DFT results

According to HISS, interstitial oxygen in amorphous indium gallium zinc oxide (In:Ga:Zn = 1:3:2) (at a site where it rests at charge 0 as a peroxide ion, with O bonded to Ga at 1.88 Å, Zn at 2.08 Å, and O bonded to Ga at 1.84 Å) (remark: a learned potential made the glass; not checked against measurements, and a related check on crystals missed; a single hole may be bound too weakly; one site in one model) has a correlation energy U of -0.38 eV.
At the HSE06 (relaxed in HSE06) level, an interstitial O2 molecule in amorphous In-Ga-Zn oxide (In:Ga:Zn = 4:1:1) (adjacent to a void, where the charge 0 state is a triplet O2 molecule with no metal bound to either O) (remark: a learned potential made the glass; not checked against measurements, and a related check on crystals missed; one site in one model) shows a correlation energy U of 0.04 eV.
At the TASK level, O-vacancy defect near the interface of an amorphous HfO2 film on amorphous SiO2 (within a-HfO2, 5.5 Å beyond interface 1, first shell of 3 Hf) (remark: one site in one model; a lower structure may be missing; the same calculation in HSE06 missed its lab check) shows a U_eff = E(q+1) + E(q−1) − 2E(q) at q = +1 of 0.87 eV.
At the r2SCAN level, interstitial H near the interface of nitrided SiO2 on 4H-SiC(11-20) (1.5 Å into the 4H-SiC from interface 2, bonded to 1 N at charge +1, bonded to 2 Si at charge -1) (remark: one site in one model; its depth differs with its charge; the same calculation in HSE06 missed its lab check) shows a U_eff = E(q+1) + E(q−1) − 2E(q) at q = 0 of 0.39 eV.
According to r2SCAN, the H interstitial near the SiO2/Si(001) interface (model 2) (Δz = 0.4 Å into Si from interface 2, 2 Si bonded in the +1 state, 1 Si in the -1 state) (remark: one site in one model; its depth differs with its charge; the same calculation in HSE06 missed its lab check) has a U_eff = E(q+1) + E(q−1) − 2E(q) at q = 0 of -0.07 eV.
According to HSE06, an interstitial O2 molecule in amorphous In-Ga-Zn oxide (In:Ga:Zn = 3:1:2) (adjacent to a void, where the 0 charge state is a spin-triplet O2 molecule with one O coordinated to Zn at 2.45 Å and the other to no cation) (remark: a learned potential made the glass; not checked against measurements, and a related check on crystals missed; one site in one model; includes a lasting rearrangement of the glass) has a correlation energy U of -0.03 eV.
According to HISS, the N_O defect in a-In-Ga-O (In/Ga = 3/1) (oxygen position formerly bound to one gallium (1.85 Å) and three indium atoms (2.17, 2.31, 2.32 Å)) (remark: a learned potential made the glass; not checked against measurements, and a related check on crystals missed; a single hole may be bound too weakly; one site in one model; includes a lasting rearrangement of the glass) has a correlation energy U of 0.14 eV.
At the HSE06 level, the O2 interstitial in melt-quenched amorphous InGaZnO4 (quench rate: 270 K/ps) (site next to a void, relaxing at q = 0 to triplet O2 with one O–In bond of 2.59 Å and no metal bond on the other O) (remark: a learned potential made the glass; not checked against measurements, and a related check on crystals missed; one site in one model) shows a correlation energy U of 0.98 eV.